First-principles data

We ran r2SCAN on Li4MnP6Rh6 (space group Im-3m, no. 229) and found that its net moment is 0.00 μB per atom.
We ran r2SCAN on F9GaSc2 (space group P-3m1, no. 164) and found that its net moment is 0.00 μB per atom.
When pyroxene CaGe2O6Zn is calculated with HSE06, the net moment is 0.00 μB per atom.
When IrAsTe (space group Pmn21) is calculated with r2SCAN, the net moment is 0.00 μB per atom.